PBEsol run on InSiGeNbO8 (space group I-4m2) finished: CBM effective mass = 1.37 m_0
LAK run on SrCaIr2O6 (space group Amm2) finished: magnetic moment per atom = 0.20 μB/atom
PBEsol run on CsI3 (space group Pnma), (001) surface, 10.1 Å film finished: surface energy = 0.09 J/m2
PBEsol run on InAl2B3N6 (space group Cm) finished: CBM effective mass = 0.48 m_0
PBE run on WMoSi4 (space group C2/m), (100) facet, 3.9 Å slab finished: N(E) within ~0.2 eV of EF = 1.145 states/eV per atom
PBE run on orthorhombic tridymite (SiO2) (space group C222_1), (110) facet, 13.1 Å slab finished: VBM depth below vacuum = 6.46 eV; vs observed: SiO2 (amorphous): ionisation energy = 9.4 eV
MACE-MPA-0 (machine-learned potential) run on MnCoAlSi (space group F-43m), (110) surface, 4.0 Å film finished: surface energy = 1.44 J/m2
MACE-MPA-0 (machine-learned potential) run on NbW2CrP2 (space group P4mm), neutral chromium-on-niobium antisite defect, 24-site supercell, all Δμ = 0 relative to the elemental phases finished: formation energy = 0.89 eV
MACE-MPA-0 (machine-learned potential) run on In2GaAl2N5 (space group R3m), germanium on the indium site (site 2 of 2), 1 of 6 replaced finished: substitutional energy = -1.14 eV
PBEsol run on Ag2SbPS6 (space group Cm) finished: CBM effective mass = 1.21 m_0
r²SCAN run on In3AlTe4 (space group Cmcm) finished: volume per atom = 33.2 Å³/atom
r²SCAN run on HfNbZr2Ti2N6 (space group Pm), tin on the zirconium site (site 1 of 2), 1 of 4 replaced (remark: doubtful: it includes the strain energy of another functional's geometry) finished: substitutional energy = 6.48 eV
LDA run on orthorhombic NiGe (space group Pnma) finished: N(E) within ~0.4 eV of EF = 0.351 states/eV per atom
Stillinger-Weber (force field) run on Cd2Zn4S3Te2Se (space group Cm) finished: compression modulus = 72 GPa
LDA run on HfZrSe3Te (space group P3m1), neutral hafnium-on-zirconium antisite defect, 24-site supercell, all Δμ = 0 relative to the elemental phases (remark: doubtful: it includes the strain energy of another functional's geometry) finished: formation energy = 0.12 eV
r2SCAN+D3(BJ)-ATM run on wurtzite ZnO (space group P63mc), N substituting for O, 1 in 18 finished: net spin magnetic moment per cell = 1 Bohr magnetons, highest spin magnetic moment among all atomic sites = 0.342 Bohr magnetons